Calculated properties

Task: estimate the HSE06-D3(BJ)//r2SCAN+rVV10 result for the reaction O-H* + O-Al(OMe)2* → (O)2Al(OMe)* + MeOH (later ligand exchange; following O-H* + Al(OMe)3 → O-Al(OMe)2* + MeOH; the grafted Al is bonded to one O and two OH of the surface) on hydroxylated α-Al2O3(0001), with 15.3 bridging OH per nm² (1.37 nm² cell) (remark: r2SCAN+rVV10 missed its lab check on barriers).
Answer: activation energy E_a 0.38 eV, reverse activation energy relative to the adsorbed products 0.59 eV and overall kinetic barrier (largest E_later − E_earlier over all pairs of states, counting desorption) 0.72 eV

Q: What does r2SCAN give for an O atom (bonded to 1 In and 2 Ga; 2.96 Å from the defect) at an O vacancy holding one H (charge +1; as H on metal; the missing O was bonded to 1 In and 2 Ga; nearest metals Ga at 1.9 Å, In at 2.3 Å, Ga at 2.8 Å, In at 3.5 Å and In at 3.6 Å) in amorphous indium-gallium oxide (1:1 In:Ga) (remark: such values missed their lab check; a learned potential made the glass)?
A: The nuclear quadrupole coupling constant C_Q of ¹⁷O is 3.68 MHz and the quadrupolar asymmetry is 0.42.

Task: estimate the r2SCAN result for an O atom (bonded to 4 In at 2.12 to 2.38 Å) in amorphous InGaZnO_x (In/Ga/Zn molar ratio 10/1/1) (defect-free, melt-quenched sample 6) (remark: such values missed their lab check; a learned potential made the glass).
Answer: nuclear quadrupole coupling constant C_Q of ¹⁷O 1.50 MHz and quadrupolar asymmetry 0.89

Task: estimate the ωB97M-V//ωB97X-D3(BJ) result for the gas-phase protolysis V(N(CH3)2)4 + CH3OH → V(N(CH3)2)3(CH3O) + HN(CH3)2.
Answer: Eckart tunneling correction factor for the highest transition state at 100 °C 1.5, Eckart tunneling correction factor for the highest transition state at 200 °C 1.3, Eckart tunneling correction factor for the highest transition state at 300 °C 1.2 and Eckart tunneling correction factor for the highest transition state at 400 °C 1.1

Q: What does optB88-vdW//rev-vdW-DF2 give for the SiF3 adsorbate on Ir(100) (remark: the same calculation in rev-vdW-DF2 missed its lab check)?
A: The formation energy taking HF(g), SiH4(g) and H2(g) as reference states is -5.40 eV.

Task: estimate the RPBE result for an ordered alloy formed by replacing 1 out of every 16 Mo atoms with Os in Mo (space group Im-3m, No. 229) (uncharged Mo15Os ordered cell, symmetry Pm-3m).
Answer: lattice constant a_avg expressed for the parent unit cell 3.169 Å

Q: What does r2SCAN+rVV10 give for a single W adatom on I-covered Cu(111) (θ_I = 0.25 ML) (remark: not checked against measurements; the adatom is metastable, as it's lower once it enters or rearranges the surface; it may sink or react before it hops; a lower route may have been missed; functionals disagree on its spin; the added element's arrangement is assumed)?
A: The E_a for hopping along the fast-diffusion direction is 0.437 eV.

Task: estimate the HSE06 ΔSCF on r2SCAN+rVV10 geometries result for a C atom (bonded to 3 H and N; one of 6 alike) of intact adsorbed HfCp(NMe2)3 on pristine hexagonal La2O3(0001) (adsorbate coverage of 0.83 per nm²) (remark: not checked against measurements; a little less sure, as it converged slowly).
Answer: binding-energy shift of the C 1s photoelectron line from that of C with 3 H and one N as bonded neighbours in the gaseous HfCp(NMe2)3 precursor -0.55 eV

Q: What does transition-state theory on RPBE with PBEsol's prefactor give for Sn/Pd(111) (single adatom, B step, triangular microfacet) (remark: the same calculation in r2SCAN+rVV10 missed its lab check on barriers; the slab's magnetism may be an artefact)?
A: The step-edge diffusion hop rate per path along the lower side of the step at 25 °C is 600000 s⁻¹, the step-edge diffusion hop rate per path along the lower side of the step at 100 °C is 1.2e+07 s⁻¹, the step-edge diffusion hop rate per path along the lower side of the step at 250 °C is 3.7e+08 s⁻¹ and the step-edge diffusion hop rate per path along the lower side of the step at 400 °C is 2.5e+09 s⁻¹.

Task: estimate the transition-state theory on PBEsol with r2SCAN+rVV10's prefactor result for a single Ti adatom at an A step (with a square microfacet) of Mg(0001) (remark: the same calculation in r2SCAN+rVV10 missed its lab check on barriers; the adatom is metastable, as it's lower once it enters or rearranges the surface).
Answer: per-path rate constant for interlayer hopping down the step at 25 °C 170 s⁻¹, per-path rate constant for interlayer hopping down the step at 100 °C 19000 s⁻¹, per-path rate constant for interlayer hopping down the step at 250 °C 4.2e+06 s⁻¹ and per-path rate constant for interlayer hopping down the step at 400 °C 8.3e+07 s⁻¹

Q: What does PBEsol give for rock salt Zn0.67Mg0.33O with Na on 8.33% of the cation sites and compensating vacancies on 4.17% of the O sites (stress-free, one quasi-random Zn28Mg16Na4O46 cell) (remark: the same calculation in r2SCAN+rVV10 missed its lab check)?
A: The energy relative to the wurtzite-type (B4) structure is 10.9 meV per formula unit.

Q: What does HSE06 give for a nearest-neighbor Mg_Al–Mg_Al pair in w-AlN (charge 0, spin 1, about Cs symmetry, nucleus: N with 2 Al at 1.87 Å and 2 Mg at 2.02 to 2.19 Å, with the most spin)?
A: The net p-electron spin within the atom's projector augmented-wave sphere is 0.461 electrons.

Task: estimate the r2SCAN result for a nearest-neighbor Mg_Ti–Y_Ti pair in anatase TiO2 (lowest formation energy configuration for each q) (remark: the pair may not be bound; its two charges lie on unlike sites or axes; not checked against measurements).
Answer: (-1/-3) level relative to the valence band maximum 0.66 eV, pressure derivative of the (-1/-3) level position above the valence-band maximum -4 meV/GPa and shift per unit pressure of the (-1/-3) trap depth measured from the conduction band edge, E_C − E_T 0 meV/GPa

Task: estimate the rev-vdW-DF2 result for the reaction WBr5(g) + 5/2 H2(g) → W(s) + 5 HBr(g) (remark: this method missed its lab check, putting depositions too far uphill).
Answer: electronic energy of reaction 0.91 eV, Gibbs free energy change at 200 °C for gaseous reactants and products each at 1 bar -0.20 eV, Gibbs free energy change at 300 °C for gaseous reactants and products each at 1 bar -0.42 eV and Gibbs free energy change at 400 °C for gaseous reactants and products each at 1 bar -0.63 eV

Q: What does rev-vdW-DF2 give for *SiF3N(CH3)2 decomposition to *N(CH3)2 + *SiF3 over the Ni/Si-terminated (010) facet of NiSi (lattice constants b < a < c) (remark: this method missed its lab check)?
A: The forward barrier E_a,fwd, referenced to the adsorbed reactant is 0.20 eV and the TS energy vs. gas-phase reactant is -0.36 eV.

Task: estimate the PBEsol result for Ca,Nb-codoped polar orthorhombic HfO2 (Pca2₁) with 3.12% Ca and 6.25% Nb on the cation sites (stress-free cell, one SQS of composition Hf29Nb2CaO64, uniform +P to -P reversal, polar ↔ spacer layers) (remark: the same calculation in r2SCAN+rVV10 missed its lab check; another path to the same state is lower; real films switch at far lower fields).
Answer: intrinsic coercive field from the maximum slope of the switching path, forward 14.9 MV/cm and intrinsic switching field from the maximum slope of the energy path, backward 13.7 MV/cm

Q: What does PBEsol give for InP (space group P63mc, No. 186) (wurtzite-type, stretched along [10-10] with transverse and shear stresses relaxed to zero) (remark: not checked against measurements)?
A: The ε_eng at peak tensile stress is 20 %.

Q: What does r2SCAN give for zinc blende ZnO with Na on 8.33% of the cation sites and In on 8.33% of the cation sites (stress-free, one quasi-random Zn40Na4In4O48 cell) (remark: not checked against measurements)?
A: The energy relative to the wurtzite-type (B4) structure is 15.4 meV per formula unit.

Q: What does r2SCAN give for the recoil ejection of Al from the surface of initially clean Al(111) with 7.3 O atoms added per nm² (surface-normal outward recoil, Al with 8 Al-Al / 2 Al-O bonds to the surface, 0.70 Å below the topmost atom, lateral cell 0.83 nm², 0 K) (remark: this method missed its lab check on differences between elements' cohesive energies)?
A: The unrelaxed removal energy of neutral Al (all atoms fixed) is 6.33 eV.

Task: estimate the rev-vdW-DF2 result for a 6-layer MoS2 slab with layer registry AbA BcB CaC AbA CaC BcB, anions in capitals (anion positions in capital letters, lowest atomic plane first) (remark: not checked against measurements).
Answer: difference in mean electrostatic potential at the atomic sites (layer 2 minus layer 1, counted from the bottom) -53.1 mV, difference in mean electrostatic potential at the atomic sites (layer 3 minus layer 2, counted from the bottom) -63.3 mV, difference in mean electrostatic potential at the atomic sites (layer 4 minus layer 3, counted from the bottom) -61.6 mV, difference in mean electrostatic potential at the atomic sites (layer 5 minus layer 4, counted from the bottom) 61.5 mV and difference in mean electrostatic potential at the atomic sites (layer 6 minus layer 5, counted from the bottom) 53.1 mV

Task: estimate the harmonic transition-state theory on optB88-vdW//rev-vdW-DF2 result for the reaction MoO2Br2* + SiI3* → MoO2Br* + SiBrI3* on Mo/Si-terminated tetragonal MoSi2(110) (remark: the same calculation in rev-vdW-DF2 missed its lab check on barriers; a much lower path may exist).
Answer: 200 °C forward rate constant per site at unit coverages, log10(k/s⁻¹) 0.0, 300 °C forward rate constant per site at unit coverages, log10(k/s⁻¹) 2.3, 400 °C forward rate constant per site at unit coverages, log10(k/s⁻¹) 3.9 and log10 of the reverse rate coefficient in s⁻¹ per surface site at 300 °C, for unit coverages of the reacting species 7.7

Q: What does r2SCAN on r2SCAN+rVV10 geometries give for one triplet O2 molecule in vitreous Ta2O5 (lowest-energy interstitial site of one cell, centre 2.51 Å from the nearest pristine host atom, shortest nonbonded contact O···O 2.62 Å) (remark: not checked against measurements; a learned potential made the glass; the search can miss sites where the gas takes an electron or reacts)?
A: The solution energy E_sol (gas-phase reference, negative = bound) is 0.28 eV.

Q: What does r2SCAN give for C on O's site with added H near the interface of amorphous HfO2 on amorphous In3GaZn2O8 (6.4 Å into the amorphous In3GaZn2O8 from interface 2) (remark: one site in one model; shallow levels aren't counted; the passivant doesn't stay bonded at the defect; includes a wider rearrangement of the stack)?
A: The stable charge state q for any E_F in the a-In3GaZn2O8 gap is 7 e.

Q: What does r2SCAN on HSE06 geometries give for a nearest-neighbor Ca_Ga–Ge_Ga pair in monoclinic Ga2O3 (charge +1, spin 1/2, on the Ga site with 4 O at a mean 1.84 Å and the Ga site with 6 O at a mean 2.00 Å, about C1 symmetry, nucleus: O with 2 Ga at 1.91 to 2.07 Å and 1 Ca at 2.31 Å, with the most spin)?
A: The oxygen-17 quadrupole coupling constant (QCC) is -11.6 MHz and the spin-up minus spin-down electron count in the atom's Voronoi cell is 0.723 electrons.